Simulation summary

Within HSE06 hybrid DFT, interstitial C near the SiO2/4H-SiC interfaces on both polar faces (0.6 Å into the amorphous SiO2 from interface 2, the C face, (000-1), of 4H-SiC against SiO2, bonded to 1 C + 2 O at charge +2, bonded to 1 C + 1 H + 1 O + 1 Si at charge -2) (remark: one site in one model; shallow levels aren't counted; includes a wider rearrangement of the stack) is found to have an equilibrium defect charge at E_F − E_V = 0, referenced to the 4H-SiC valence band of 2 e and a thermodynamically stable charge state with the Fermi level at the 4H-SiC CBM of 0.00 e.